Simulation summary

Compound	Symmetry	Method	Remark	Result
alpha-Fe<sub>6</sub>Ga<sub>5</sub>	-	r2SCAN meta-GGA	metallic, and in good metals electrons carry most of the heat	Pugh's ratio B/G 2.04; longitudinal wave velocity 5.34 km/s; shear-wave speed c<sub>s</sub> 2.90 km/s; average sound velocity 3.24 km/s; θ<sub>Debye</sub> 408 K; minimum lattice thermal conductivity κ<sub>min</sub> 1.1 W/m-K
AuInS	P2<sub>1</sub>/c, #14	r2SCAN meta-GGA	-	atomic volume 23.2 Å³/atom
InVMo<sub>2</sub>O<sub>8</sub>	P-3m1, #164	r2SCAN+U	-	electron effective mass m* 22.00 m_e
K4As3	Cmcm	r2SCAN+rVV10	-	ΔE<sub>f</sub> -0.57 eV/atom
ZnGe<sub>13</sub>Si<sub>17</sub>P	Pm, #6	r2SCAN meta-GGA	-	Zn 3d PDOS at E<sub>F</sub> (states/eV/Zn atom) 0.048; Ge 4s PDOS at E<sub>F</sub> (states/eV/Ge atom) 0.004; Ge 4p PDOS at E<sub>F</sub> (states/eV/Ge atom) 0.076; Si 3p PDOS at E<sub>F</sub> (states/eV/Si atom) 0.13; P 3p PDOS at E<sub>F</sub> (states/eV/P atom) 0.26
RaPa<sub>2</sub>S<sub>6</sub>	P-31m, #162	r2SCAN+rVV10	-	Pa 6d orbital occupancy per atom 2.7; Pa 5f orbital occupancy per atom 1.6; centroid of the occupied Pa 5f PDOS (E<sub>VBM</sub> = 0) -1.00 eV; S 3p orbital occupancy per atom 4.5; centroid of the occupied S 3p PDOS (E<sub>VBM</sub> = 0) -1.52 eV
Ni<sub>2</sub>AsSe<sub>3</sub>	P-3m1, #164	r2SCAN+rVV10	-	width of the energy range where the principal components of Re ε differ in sign 0.00 eV; average interband ε₂ between 800 and 2500 nm 45
C<sub>18</sub>H<sub>24</sub>Br<sub>4</sub>I<sub>2</sub>S<sub>8</sub>	C2/m, #12	r2SCAN+rVV10 shifted to the HSE06 gap	-	static refractive index n(0) 2.39; clamped-ion dielectric permittivity ε(∞) 5.69; refractive index at 589 nm 1.97; birefringence in the long-wavelength limit 1.487; birefringence (λ = 589 nm) 0.368; energy at which direct absorption first reaches 1 per micrometre 1.02 eV
Mo<sub>3</sub>Rh<sub>3</sub>Pt<sub>2</sub>	Pmmm, #47	r2SCAN meta-GGA	-	electronic density of states N(E<sub>F</sub>) with SO coupling 0.77 per eV per atom
Y<sub>11</sub>Rh<sub>4</sub>Zn<sub>9</sub>	Cmmm, #65	r2SCAN meta-GGA	-	Y 4d orbital occupancy per atom 2.4; DOS-weighted average of E − E<sub>F</sub> over occupied Y 4d states -1.93 eV; Rh 4d orbital occupancy per atom 8.5; DOS-weighted average of E − E<sub>F</sub> over occupied Rh 4d states -2.52 eV; Zn 3d orbital occupancy per atom 9.9; DOS-weighted average of E − E<sub>F</sub> over occupied Zn 3d states -7.17 eV
EuHfF7	P21	r2SCAN meta-GGA	-	computed minimum direct band gap 0.90 eV; computed band gap including spin-orbit coupling 0.77 eV
Sr<sub>2</sub>PtAg	P2<sub>1</sub>/m, #11	r2SCAN meta-GGA	-	Re ε<sub>r</sub> at 633 nm wavelength -1.8; imaginary part of the dielectric function at 633 nm 15
Bi2In2Se5	P-3m1	r2SCAN+rVV10	-	mean Bader effective charge Q<sub>B</sub> of Bi 1.07 e; mean Bader effective charge Q<sub>B</sub> of In 0.92 e; mean Bader effective charge Q<sub>B</sub> of Se -0.80 e
Mg<sub>2</sub>CuAu<sub>5</sub>	Pbam, #55	r2SCAN meta-GGA	-	unscreened plasma energy of the conduction electrons 7.17 eV; smallest eigenvalue of the unscreened plasma frequency tensor 7.07 eV; negative of the ratio of the real to the imaginary part of the permittivity at 633 nm 1.4; opaque-surface solar absorptance α<sub>sol</sub> 21 %; visible light transmission (VLT) through a 10 nm film 37 %; width of the energy range where the principal components of Re ε differ in sign 0.00 eV
Ti<sub>6</sub>AuZn<sub>5</sub>	Cmmm, #65	r2SCAN meta-GGA	-	electronic density of states at the Fermi level N(E<sub>F</sub>) 0.49 per eV per atom
Na₄Ho₃TmSe₈	R3̄m	r2SCAN+rVV10	-	m*<sub>DOS</sub> (electrons) 1.1 m_e; effective density of states in the conduction band at 300 K 2.9e+19 cm^-3; ΔE to next CB 0.01 eV; effective mass of a hole (m*<sub>h</sub>) 0.72 m_e; hole density-of-states effective mass 1.4 m_e; VB effective density of states at 300 K 4.3e+19 cm^-3